Computed values

* Sr2Pd3AuBi4 (P-4m2, No. 115): DFT (PBEsol) lowest optical phonon frequency at Γ (imaginary shown as negative) -33.03 cm⁻¹
* Cu4RuAl5 (P4/mmm, No. 123): r2SCAN meta-GGA lowest optical phonon frequency at Γ (imaginary shown as negative) 83.56 cm⁻¹
* Pb2CdSnTe4 (Cmmm, No. 65): DFT (PBEsol) lowest optical phonon frequency at Γ (imaginary shown as negative) 22.61 cm⁻¹, R(589 nm) 68.98 %, refractive index at 589 nm 4.838, k at 589 nm 5.321, refractive index at 193 nm 1.270, k at 193 nm 1.901
* Rh5Mn (P-3m1, No. 164): SevenNet-l3i5 (machine-learned potential) lowest optical phonon frequency at Γ (imaginary shown as negative) 55.67 cm⁻¹
* Mo4Al3 (Fmmm): EAM (force field) (remark: doubtful: it relaxed to a cell whose proportions differ from the given one's by over 8%) lowest optical phonon frequency at Γ (imaginary shown as negative) 28.09 cm⁻¹
* ZnIn5 (Cmmm, No. 65): DFT (PBEsol) lowest optical phonon frequency at Γ (imaginary shown as negative) 29.94 cm⁻¹
* Rh8Au (I4/mmm, No. 139): SevenNet-l3i5 (machine-learned potential) lowest optical phonon frequency at Γ (imaginary shown as negative) 87.73 cm⁻¹
* Pb2HfTiO6 (P4/mmm, No. 123): MACE-MPA-0 (machine-learned potential) lowest optical phonon frequency at Γ (imaginary shown as negative) -200.6 cm⁻¹
* La3InN2 (P63/mmc, No. 194): PET-OMat-S (machine-learned potential) lowest optical phonon frequency at Γ (imaginary shown as negative) 17.61 cm⁻¹
* SrMoPO2 (P4/mmm, No. 123): PET-OMAD-S (machine-learned potential) lowest optical phonon frequency at Γ (imaginary shown as negative) -100.7 cm⁻¹
* BaNbAs2 (R-3m, No. 166): PET-OMAD-S (machine-learned potential) lowest optical phonon frequency at Γ (imaginary shown as negative) 89.14 cm⁻¹
* Mg4RuZn3 (P4/mmm, No. 123): PET-OMat-S (machine-learned potential) lowest optical phonon frequency at Γ (imaginary shown as negative) 71.68 cm⁻¹
* Hf3Ti2O10 (R-3m): PET-OMat-S (machine-learned potential) lowest optical phonon frequency at Γ (imaginary shown as negative) -169.4 cm⁻¹
* C3H5N5 (P21/c, No. 14): rVV10 lowest optical phonon frequency at Γ (imaginary shown as negative) 32.41 cm⁻¹
* MnRh2In (P4/mmm, No. 123), -2% equibiaxial strain in (001): DFT (PBEsol) lowest optical phonon frequency at Γ (imaginary shown as negative) 130.9 cm⁻¹
* CTe2 (Cmce): r²SCAN+D3(BJ) lowest optical phonon frequency at Γ (imaginary shown as negative) 28.18 cm⁻¹